When a single Ir atom adsorbed on Rh(100) is calculated with r2SCAN+rVV10 (remark: the program warned about an electronic state; functionals disagree on its spin), the shortest interatomic distance to Rh at the top of the lowest hopping barrier is 2.33 angstrom, the height above the topmost atom of the clean surface at the saddle point of the lowest-barrier hop is 1.82 angstrom, the q_Bader(TS), lowest-barrier hop is -0.14 e and the abs(ms) of the adatom from Hirshfeld partitioning, saddle point of the lowest-barrier hop is 1.45 μB.